Computed values

formula, symmetry, case, observed, method, remark, electron affinity (EA) [eV]
HfPtSSe3, Cm, "sheet, 4 layers", -, r2SCAN, doubtful, 4.9
(100) Ca4PSbO surface, I4mm, slab thickness = 9.1 Å, -, PBEsol, -, 2.3
CuPt-ordered Ga2PAs, R3m, "(11-20) surface, 5.9 Å film", -, PBEsol, -, 5.0
(11-20) wurtzite CdTe surface, -, slab thickness = 6.9 Å, CdTe (F-43m): electron affinity = 4.28 eV (p-type), optB88-vdW, -, 3.9
Mg3Zn2O5, Immm, "(001) surface, 22.5 Å film", -, PBE+D3(BJ), -, 2.9
(110) zinc blende GaAs surface, -, slab thickness = 8.1 Å, "electron affinity = 4.07 eV (single crystal, (110) face, photoelectric threshold minus gap)", HSE06@PBE, -, 3.7
WMoS4, Pmmn, "sheet, 2 layers", -, LDA, -, 4.3
BiSbI6, R3, "sheet, 1 layer", -, PBE+D3(BJ), -, 3.9